First-principles data

At the DFT-r2SCAN level, triclinic sodium iron sulfide (Na<sub>3</sub>Fe<sub>2</sub>S<sub>4</sub>) (P-1, #2) shows an E<sub>form</sub> of -1.01 eV atom⁻¹.